Simulation summary

gas-phase dissociative electron attachment e⁻ + Ti(vinyl)Cl3 → Ti(vinyl)Cl2⁻ (rearranged) + Cl by ωB97M-V//ωB97X-D3(BJ) (remark: not checked against measurements; unsure, as CCSD(T) disagrees) → reaction threshold energy from thermochemistry at 0 K 2.19 eV
electron-impact polar dissociation of TiS gas to S⁻ + Ti⁺ by CCSD(T)//ωB97X-D3(BJ) (remark: not checked against measurements; some of this molecule's thresholds have a large triples correction) → reaction threshold energy from thermochemistry at 0 K 9.62 eV
gas-phase dissociative electron attachment e⁻ + V(OiPr) → V⁻ + OiPr by PBE0-D3(BJ)//ωB97X-D3(BJ) (remark: not checked against measurements) → reaction threshold energy from thermochemistry at 0 K 3.41 eV
the gas-phase dissociative ionization e⁻ + Sb(NH2)2 → Sb(NH2) + NH2⁺ + 2 e⁻ by ωB97M-V//ωB97X-D3(BJ) (remark: not checked against measurements; a ground state's spin is unsure) → reaction threshold energy from thermochemistry at 0 K 13.72 eV
gas-phase ion-pair formation e⁻ + Hf(NMe2)3(NEtMe) → Hf(NMe2)3⁺ + NEtMe⁻ + e⁻ by B2GP-PLYP-D3(BJ)//ωB97X-D3(BJ) (remark: not checked against measurements) → reaction threshold energy from thermochemistry at 0 K 8.80 eV
loss of Cl⁻ from RuHCl3 on gas-phase electron attachment to leave neutral RuHCl2 by PBE0-D3(BJ)//ωB97X-D3(BJ) (remark: not checked against measurements; a ground state's spin is unsure) → reaction threshold energy from thermochemistry at 0 K -1.10 eV
gas-phase electron-impact dissociative ionization W(CO)4(NH3) + e⁻ → NH3⁺ + W(CO)4 + 2e⁻ by PBE0-D3(BJ)//ωB97X-D3(BJ) (remark: not checked against measurements) → reaction threshold energy from thermochemistry at 0 K 11.56 eV
gas-phase dissociative ionization e⁻ + Mo(NtBu)(NH2)2 → Mo(NtBu)(NH2)⁺ + NH2 + 2 e⁻ by B2GP-PLYP-D3(BJ)//ωB97X-D3(BJ) (remark: not checked against measurements; a ground state's spin is unsure; spin-contaminated) → reaction threshold energy from thermochemistry at 0 K 10.21 eV
gas-phase dissociative ionization e⁻ + Mo(O)EtCl → MoEtCl + O⁺ + 2 e⁻ by B2GP-PLYP-D3(BJ)//ωB97X-D3(BJ) (remark: not checked against measurements; a ground state's spin is unsure) → reaction threshold energy from thermochemistry at 0 K 20.25 eV
gas-phase dissociative ionization e⁻ + NiCl2(SMe2) → NiCl(SMe2)⁺ + Cl + 2 e⁻ by PBE0-D3(BJ)//ωB97X-D3(BJ) (remark: not checked against measurements) → reaction threshold energy from thermochemistry at 0 K 10.91 eV
loss of I⁻ from NOI on gas-phase electron attachment to leave neutral NO by PBE0-D3(BJ)//ωB97X-D3(BJ) (remark: not checked against measurements) → reaction threshold energy from thermochemistry at 0 K -2.23 eV
gas-phase dissociative electron attachment e⁻ + TiF(NMe2) → TiF + NMe2⁻ by PBE0-D3(BJ)//ωB97X-D3(BJ) (remark: not checked against measurements) → reaction threshold energy from thermochemistry at 0 K 3.02 eV
reaction CoOF(g) + e⁻ → CoF⁻(g) + O(g) by PBE0-D3(BJ)//ωB97X-D3(BJ) (remark: not checked against measurements) → reaction threshold energy from thermochemistry at 0 K 2.90 eV
gas-phase EI fragmentation pathway SbCl3(PH3) + e⁻ → SbCl2(PH3) + Cl⁺ + 2e⁻ by B2GP-PLYP-D3(BJ)//ωB97X-D3(BJ) (remark: not checked against measurements) → reaction threshold energy from thermochemistry at 0 K 16.24 eV
gas-phase dissociative electron attachment e⁻ + AsMe2(SMe) → AsMe2⁻ + SMe by CCSD(T)//ωB97X-D3(BJ) (remark: not checked against measurements) → reaction threshold energy from thermochemistry at 0 K 1.91 eV
gas-phase dissociative ionization e⁻ + AlCl(OtBu) → AlCl⁺ + OtBu + 2 e⁻ by r2SCAN-D4//ωB97X-D3(BJ) (remark: not checked against measurements) → reaction threshold energy from thermochemistry at 0 K 12.02 eV
dissociative ionization of gaseous InF3(CO) to InF3⁺ + CO + 2e⁻ by electron impact by PBE0-D3(BJ)//ωB97X-D3(BJ) (remark: not checked against measurements) → reaction threshold energy from thermochemistry at 0 K 13.25 eV
gas-phase dissociative ionization e⁻ + Al(OMe)3 → Al(OMe)2⁺ + OCH3 + 2 e⁻ by CCSD(T)//ωB97X-D3(BJ) (remark: not checked against measurements) → reaction threshold energy from thermochemistry at 0 K 11.77 eV
gas-phase dissociative electron attachment e⁻ + nHexNH2 → CH3CH2CH2CH2CH2CH2⁻ + NH2, parent molecule: hexylamine by ωB97M-V//ωB97X-D3(BJ) (remark: not checked against measurements) → reaction threshold energy from thermochemistry at 0 K 3.60 eV
gas-phase EI fragmentation pathway TiCl3(OH) + e⁻ → TiCl2(OH) + Cl⁺ + 2e⁻ by ωB97M-V//ωB97X-D3(BJ) (remark: not checked against measurements) → reaction threshold energy from thermochemistry at 0 K 16.69 eV
the gas-phase dissociative electron attachment e⁻ + GaCl(NH2)2 → Ga(NH2)2⁻ + Cl by r2SCAN-D4//ωB97X-D3(BJ) (remark: not checked against measurements) → reaction threshold energy from thermochemistry at 0 K 3.15 eV
gas-phase dissociative ionization e⁻ + Ph → C6H4 (SMILES c1ccccc#1) + H⁺ + 2 e⁻, parent molecule: phenyl radical by ωB97M-V//ωB97X-D3(BJ) (remark: not checked against measurements) → reaction threshold energy from thermochemistry at 0 K 17.08 eV
gas-phase dissociative ionization e⁻ + tBuCHO → tBu⁺ + HCO + 2 e⁻, parent molecule: 2,2-dimethylpropanal by PBE0-D3(BJ)//ωB97X-D3(BJ) → reaction threshold energy from thermochemistry at 0 K 10.00 eV
gas-phase dissociative ionization e⁻ + Cu(hfac) → Cu + hfac⁺ (rearranged) + 2 e⁻, hfac: hexafluoroacetylacetonato by PBE0-D3(BJ)//ωB97X-D3(BJ) (remark: not checked against measurements) → reaction threshold energy from thermochemistry at 0 K 13.65 eV